Computed values

| crystal | space group | system | method | remark | result |
|---|---|---|---|---|---|
| Rb2SnO2 | P2_12_12_1 | -1.5% (001) biaxial strain | DFT (PBE) | without LO-TO splitting | top optical phonon 572 cm⁻¹ |
| ordered WS1.5Se0.5 | - | ultrathin sheet, uniaxial Δa/a0 = +1%, with a the shortest lattice vector | DFT (PBE) | - | energy relative to the unstrained cell 1.109 meV/atom; uniaxial stress, positive in tension 1.278 N/m |